| Crystal | Method | Remark | Bond strength (BDE, 0 K) [eV] |
|---|---|---|---|
| the gas-phase dissociation InMe2(NCO) → InMe2 + NCO | PBE0-D3(BJ)//ωB97X-D3(BJ) | not checked against measurements | 4.11 |